First-principles data

Calculations on a (001) film of RbBH4 (about 10 Å thick (on the ordered crystal's own axes), with Cl for the outermost H) with r2SCAN yield an electron affinity (EA) of 2.33 eV.